We ran r²SCAN on CNbV (No. 156) and found that its magnetization M is 0.0 μB/atom. We ran r²SCAN on Sr5V3O13 (P63/m) and found that its magnetization M is 0.0 μB/atom. We ran r²SCAN on hexagonal GeMnNi and found that its magnetization M is 0.0 μB/atom. When Hg3In2Se6 (R3) is calculated with HSEsol, the magnetization M is 0.0 μB/atom. We ran r²SCAN+rVV10 on nickel monoselenide (NiSe) (No. 84) and found that its magnetization M is 0.0 μB/atom. We ran r²SCAN0 on MnO27Sr26 (No. 225) (remark: the magnetic order is undecided) and found that its magnetization M is 0.1 μB/atom. We ran r²SCAN+rVV10 on Ag2MgSiTe4 (No. 82) and found that its magnetization M is 0.0 μB/atom. We ran r²SCAN on AcAgMgP2 (No. 156) and found that its magnetization M is 0.0 μB/atom. We ran r²SCAN+U on As2BaNi2O8 (No. 148) and found that its magnetization M is 0.0 μB/atom. When Ge2Zr3 (No. 127) is calculated with r²SCAN, the magnetization M is 0.0 μB/atom. We ran r²SCAN on AgBi3Ta12O36 (P1) and found that its magnetization M is 0.0 μB/atom. When BeCu2GeS4 (No. 82) is calculated with HSE06, the magnetization M is 0.0 μB/atom. When Li2SrGeS4 (I-42m) is calculated with r²SCAN, the magnetization M is 0.0 μB/atom. When Na2O4Pd3 (No. 71) is calculated with r²SCAN+rVV10, the magnetization M is 0.0 μB/atom. We ran PBEsol on RhPd2 (P-3m1) and found that its magnetization M is 0.0 μB/atom. When NbSeTe (No. 11) is calculated with r²SCAN+D4, the magnetization M is 0.0 μB/atom. We ran r²SCAN on Ga2N3Zr5 (No. 166) and found that its magnetization M is 0.0 μB/atom. We ran r²SCAN on face-centered cubic aluminium and found that its magnetization M is 0.0 μB/atom. We ran r²SCAN on Ca48Ge7O64Si (No. 225) and found that its magnetization M is 0.0 μB/atom. When Bi8Ga16MoS31 (P1) is calculated with r²SCANh (remark: the magnetic order is undecided), the magnetization M is 0.1 μB/atom. When HgNi2Se3 (No. 164) is calculated with r²SCAN+rVV10, the magnetization M is 0.0 μB/atom. We ran r²SCAN on AlGa2InO6 (No. 33) and found that its magnetization M is 0.0 μB/atom. When silver aluminium oxide (AgAlO2) (No. 33) is calculated with r²SCAN, the magnetization M is 0.0 μB/atom. When Ge2O7SrZr (No. 5) is calculated with HSE06, the magnetization M is 0.0 μB/atom. When Sm3Cu4Ge4 (Immm) is calculated with r²SCAN (remark: 4f moments left out), the magnetization M is 0.0 μB/atom. We ran r²SCAN on H5Li2Ni2 (No. 123) and found that its magnetization M is 0.0 μB/atom. We ran r²SCAN on Co4Nb2P3 (No. 189) and found that its magnetization M is 0.3 μB/atom. When LiMgF3 (R3c) is calculated with r²SCAN, the magnetization M is 0.0 μB/atom. When Ni6TiW (No. 123) is calculated with r²SCAN, the magnetization M is 0.0 μB/atom. When Cl5CuK2 (No. 62) is calculated with r²SCAN+rVV10, the magnetization M is 0.0 μB/atom. When Ag3MgSc4 (No. 47) is calculated with r²SCAN, the magnetization M is 0.0 μB/atom. When YTa3O9 (P21/m) is calculated with r²SCAN, the magnetization M is 0.0 μB/atom.